First-principles data

formula, case, method, remark, Bader charge of F (ground state) [e], "Bader charge of F (with the core hole, counting its charge) [e]", adsorbate's gain of Bader electrons with the core hole (which overstates the charge transfer)
clean (110) surface of tantalum, "F atom (bonded to 3 Ta of the surface) of reacted HF (split into F (on Ta) and H (on Ta)), coverage 0.81 × 10¹⁴ cm⁻²", r2SCAN on r2SCAN+rVV10 geometries, other products may be lower, -0.79, -0.10, 0.31